{"formula": "Cs2TaBr6", "sg": "P-3m1", "xc": "WC", "lowest ω_opt(Γ) (< 0 if imaginary) [cm^-1]": 42.63}
{"formula": "As1 In7 P6", "sg": "No. 44", "case": "S-for-P substitution (site 3 of 3), 1 of 12 replaced", "xc": "hybrid DFT (HSE06)", "remark": "doubtful", "energy of substitution [eV]": 0.42}
{"formula": "hexagonal Ti3Sn", "xc": "rVV10", "N(E) within ~0.4 eV of EF [states/eV per atom]": 1.258}
{"formula": "Mo2 S1 Se1 Te2", "case": "neutral Se vacancy in a sheet, 36-site supercell, all Δμ = 0 relative to the elemental phases", "xc": "r2SCAN+D3(BJ)", "formation energy [eV]": 3.03}
{"formula": "Ag1 Cu1 Ga4 V1 Zr1", "sg": "No. 25", "xc": "r2SCAN+D3(BJ)-ATM", "remark": "doubtful: it includes the strain energy of another functional's geometry", "enthalpy of mixing ΔH_mix from the P4mm end members ZrVCu2Ga4 and ZrVAg2Ga4 [meV/atom]": 33.52}
{"formula": "Ni1 Pt3 Si4 Zr2", "sg": "No. 115", "case": "Zn-for-Ni substitution, 1 of 4 replaced", "xc": "DFT (PBEsol)", "energy of substitution [eV]": 0.99}
{"formula": "Al1 Si1 Ta1(0001) surface", "sg": "No. 153", "case": "slab thickness = 11.2 Å", "xc": "rev-vdW-DF2", "remark": "doubtful: it includes the strain energy of another functional's geometry", "surface energy γ [J/m2]": 2.23}
{"formula": "Mg5 O6 V1", "sg": "No. 12", "xc": "DFT (PBEsol)", "B0 [GPa]": 165}
{"formula": "Bi2 Cu1 Y1(101) surface", "sg": "No. 129", "case": "slab thickness = 8.1 Å", "xc": "r2SCAN+SOC", "work function Φ [eV]": 3.99}
{"formula": "Al2 Mo1 Ti3(11-20) surface", "sg": "No. 164", "case": "slab thickness = 8.9 Å", "xc": "DFT (r2SCAN)", "surface energy γ [J/m2]": 2.30}
{"formula": "Ag2 Ga1 In1 Sr1(010) surface", "sg": "No. 44", "case": "slab thickness = 8.9 Å", "xc": "r2SCAN+SOC", "remark": "doubtful: it includes the strain energy of another functional's geometry", "surface energy γ [J/m2]": 0.80}
{"formula": "Ge1 Mg2 Rh4 Zr1", "sg": "No. 123", "case": "Hf-for-Zr substitution, 1 of 4 replaced", "xc": "MS1", "energy of substitution [eV]": -0.27}
{"formula": "C2 Ga1 O2 Sc1 Y2", "sg": "No. 10", "xc": "DFT (PBEsol)", "E_form [eV per atom]": -1.60}
{"formula": "3R-tantalum diselenide", "sg": "No. 160", "xc": "r2SCAN+D3(BJ)", "a-axis length [Å]": 3.448, "lattice constant c [Å]": 19.30, "experiment": "a = 3.437 Å (3R)"}
{"formula": "Ag2 Au1 Pt1(11-20) surface", "sg": "No. 187", "case": "slab thickness = 7.0 Å", "xc": "DFT (PBEsol)", "N(E) within ~0.2 eV of EF [states/eV per atom]": 0.404}
{"formula": "SnGe", "sg": "P21", "case": "neutral Ge vacancy (site 1 of 3), 24-atom cell, Sn-rich", "xc": "PET-OMat-S (machine-learned potential)", "formation energy [eV]": 1.21}
{"formula": "Cs5H4Br", "sg": "C2/m", "case": "(100) surface, 13.2 Å film", "xc": "hybrid DFT (HSE06)", "height difference between the highest and lowest nuclei in the film [Å]": 11.70, "closest atom–atom distance [Å]": 2.930}
{"formula": "calcium hexafluorosilicate", "sg": "No. 148", "case": "neutral Ca vacancy, 32-site supercell, all Δμ = 0 relative to the elemental phases", "xc": "DFT (PBEsol)", "formation energy [eV]": 14.27}
{"formula": "Ag2 Al1 Ca5", "sg": "No. 69", "case": "neutral Al vacancy, supercell of 32 atoms", "xc": "rev-vdW-DF2", "N(E) within ~0.4 eV of EF [states/eV per atom]": 0.710}
{"formula": "Ag1 Al1 S4 Zn2", "sg": "No. 121", "case": "Ga-for-Zn substitution, 1 of 8 replaced", "xc": "DFT (r2SCAN)", "a-axis length [Å]": 5.573, "lattice constant c [Å]": 10.64, "mean distance between the dopant and its 4 nearest neighbours [Å]": 2.461, "relative change in volume per atom [%]": 1.365}
{"formula": "Ga4 Pd3 Pt1 Sr2", "sg": "No. 115", "case": "Pb-for-Ga substitution (site 1 of 3), 1 of 16 replaced", "xc": "rev-vdW-DF2", "remark": "doubtful: it includes the strain energy of another functional's geometry", "energy of substitution [eV]": 0.79}
{"formula": "PbFCl-type yttrium oxychloride(100) surface", "case": "slab thickness = 3.9 Å", "xc": "DFT-LDA", "electron affinity [eV]": 2.67}
{"formula": "Ge1 Se8 V4", "sg": "No. 216", "case": "Ga-for-Ge substitution, 1 of 4 replaced", "xc": "DFT (r2SCAN)", "N(E) within ~0.4 eV of EF [states/eV per atom]": 0.373, "spin polarization around the Fermi energy [%]": 84.03, "highest spin magnetic moment among all atomic sites [μB]": 1.866}
{"formula": "Ga2 Pd1 Sc3(101) surface", "sg": "No. 123", "case": "slab thickness = 6.3 Å", "xc": "DFT (PBEsol)", "surface energy γ [J/m2]": 1.66}